First-principles data

compound, symmetry, case, method, remark, result
θ-Al2O3, C2/m, "N on O's site next to interstitial H, charge +1, spin 1/2, on the O site with 3 Al at a mean 1.79 Å, about C1 symmetry, nucleus: Al with 5 O at 1.87 to 2.03 Å and 1 N at 1.91 Å, 1.91 Å from the atom with the most spin", r2SCAN on HSE06 geometries, this charge is never the stable one, e²qQ/h of ²⁷Al -6.62 MHz; Voronoi atomic spin population ρ -0.004 electrons
elementary step AlH(CH₃)₂* → AlH(CH₃)* + CH₃* over the Al/Co termination of CoAl(110) after deposition of 14.3 Al atoms per nm², -, 0.91 nm² of surface per periodic cell, optB88-vdW//rev-vdW-DF2, this method puts whole depositions too far uphill; it may split as it lands, reaction energy with each species adsorbed separately -0.22 eV
amorphous SiO₂ surface with 1.4 free OH/nm², -, "etch step (*O)3Si(OH) + HF(g) → (*O)2SiF(OH) + *OH (HF breaking the Si-O back bond, with a neighbouring group of the surface as the proton's relay), initial d(Si-O) = 1.62, 1.64, 1.64, 1.66 Å at the reacting Si, 1.64 Å bond broken, cell area 1.45 nm²", rev-vdW-DF2//r2SCAN+rVV10, "not checked against measurements; one patch of a glass that a learned potential made; one site of one small amorphous model; the surface is metastable, as it has a lower form", reactant adsorption energy (negative if bound) -0.59 eV; reaction energy from separated reactants to product at the most favorable site found -1.98 eV
GaN, -, "B_Ga-Be_Ga associate, most favourable atomic arrangement for each defect charge", r²SCAN, not checked against measurements, "P_min (q = 0), lowest principal value of the elastic dipole tensor P_ij (P > 0 for expansion) -22.3 eV; intermediate eigenvalue of the elastic dipole tensor in charge state 0 (positive for lattice expansion) -22.2 eV; P_1 in the 0 charge state (elastic dipole principal values ordered P_1 ≥ P_2 ≥ P_3, positive for dilatation of the crystal) -14.4 eV"
bare Mo(110), -, "C atom (bonded to H, 2 C and Ru; one of 4 alike) of intact adsorbed (2,4-dimethylpentadienyl)(ethylcyclopentadienyl)ruthenium, coverage 0.89 per nm²", PBEsol ΔSCF on r2SCAN+rVV10 geometries, "not checked against measurements; partly dissociated, with a bond stretched by over 18%; a charge-transfer final state, so the main line may lie higher", "core-level C 1s binding-energy shift (relative to C bonded to H, 2 C and Ru in gaseous Ru(EtCp)(dmpd), a mean over 4 such atoms, after adding the adsorbate-free surface's work function) -0.53 eV"
Ir, Fm3̄m, "F adatom on the (111) surface, vicinal (332) face without reconstruction, 12.5 Å terraces separated by close-packed B ledges (triangular microfacets), one fluorine atom per 8.1 Å of ledge, F sitting at the centre of the terrace and bonding to 2 of its Ir atoms", GGA-PBEsol, not checked against measurements; on a coarse k-mesh; may be a saddle, energy above its best site in the terrace's middle (the lower of its 2 distinct values) 0.22 eV; energy above its best site in the terrace's middle (the higher of its 2 distinct values) 0.25 eV
"4H-SiC(0001̄) with each top C singly capped by H, 12.2 H per nm² of which are replaced by Br", -, "removal of one surface atom as SiBr4(g), simulation cell with a 0.98 nm² cross-section parallel to the surface", HSE06//r2SCAN+rVV10, "not checked against measurements; a rebuilt layer, which a real surface needn't reach; an upper bound; on the hexagonally stacked one of this polytype's two terraces", "minimum removal energy over the sites sampled, any ligands coming from the surface -1.04 eV"
otherwise hydrogen-terminated Si(110) surface, -, "band of the umbrella of GeH3 bonded to Ge (2 modes per cell) at the reacting site after the step Ge2H6(g) → GeH3* + GeH3* (at two bonded surface atoms (bare Ge and bare Ge)), cell covering 1.3 square nanometres", GGA-PBEsol, not checked against measurements; the product may have lower forms, "infrared intensity I_⊥ (per cell, field perpendicular to the surface plane) 110 km/mol"
"H-covered Ge(001)-2×1, with its top layer of Si", -, "band of the bend of SiH bonded to two Ge (the higher in wavenumber of 2 such; one mode per cell) at the reacting site after the step H* + H* → H2(g) (with both atoms from the first of two neighbouring top atoms that aren't dimerised (SiH-H and SiH-H); each site atom also has an outer H), 2.6 nm² cell", r2SCAN+rVV10, not checked against measurements; the product may have lower forms, "infrared intensity I_⊥ (per cell, field perpendicular to the surface plane) 0.0 km/mol"
MgO, -, "F_O-Sc_Mg associate, charge 0, spin 1, about Cs symmetry, nucleus: O with 6 Mg at 2.06 to 2.14 Å, 3.62 Å from the atom with the most spin", r2SCAN on HSE06 geometries, the ground state is unsure, ¹⁷O quadrupole coupling constant 0.23 MHz; Voronoi atomic spin population ρ 0.052 electrons
HfO₄Zr, Pc, "Al_Zr-Y_Hf associate, polar orthorhombic phase, Hf and Zr in alternate (001) planes, charge -1, spin 1/2, about C1 symmetry, nucleus: Zr with 7 O at 2.03 to 2.31 Å, 4.67 Å from the atom with the most spin", PBEsol on HSE06 geometries, this charge is never the stable one; the isotropic part lacks core polarization, axial hyperfine parameter b of ⁹¹Zr (defined by A∥ = a + 2b) -1.17 MHz
rutile O₂Ti, -, "point defect Mn_Ti, charge +1, spin 2, about C1 symmetry, nucleus: Mn with 6 O at 1.86 to 1.96 Å, part of the defect and with the most spin", r2SCAN on HSE06 geometries, "transition-metal guests' couplings missed their lab check; a lower, rearranged state exists; the orbital term is left out, and may be large", ⁵⁵Mn isotropic hyperfine coupling constant -90.1 MHz; A_aniso(⁵⁵Mn) (A∥ = A_iso + 2A_aniso) 1.50 MHz
initially clean Cu(111) surface with I at a coverage of 4.6 × 10¹⁴ cm⁻², -, "recoil ejection of I from the surface, outermost I atom with 3 I-Cu bonds to the surface, recoil along the outward surface normal, 0.66 nm² cell, 0 K", r²SCAN, -, pre-kick mean I-Cu bond length to the surface 2.66 Å; Bader effective charge of the struck iodine atom before momentum transfer -0.29 e; mean partial charge from Bader analysis on the copper attached to it before momentum transfer 0.07 e
SiI₂ adsorbed at 13.4 Si nm⁻² precoverage on the Ni-terminated δ-Ni₂Si(100) surface (axes b<a<c), -, 1.05 nm² of surface per periodic cell, rev-vdW-DF2, the surface itself rearranges, Bader charge on the adsorbate (net) -0.19 e; Δφ on adsorption 0.06 eV; maximum harmonic vibrational wavenumber of the adsorbate 333 cm^-1
GaAlAs2 (P-4m2) with C on 12.5% of the Ga sites (1.4×10²¹ cm⁻³), -, "ordered alloy, periodic array of neutral dopants, at the undoped r2SCAN lattice, no spin-orbit coupling", HSE06 on r2SCAN geometries, not checked against measurements, computed energy gap of the pure host crystal 1.824 eV
beta-Ga2O3, C2/m, "F on O's site next to Sn on Ga's site, charge 0, on the O site with 3 Ga at 1.84 to 1.94 Å and the Ga site with 6 O at 1.94 to 2.07 Å, atom: Sn with 5 O at 2.12 to 2.37 Å and 1 F at 2.70 Å, part of the defect", r²SCAN, -, QTAIM atomic charge of Sn in the ground state 1.59 e